{"formula": "PdCoAl4", "sg": "R-3m", "case": "pressurized to 10 GPa", "xc": "LAK", "density of states within about 0.2 eV of the Fermi level [states/eV per atom]": 0.420}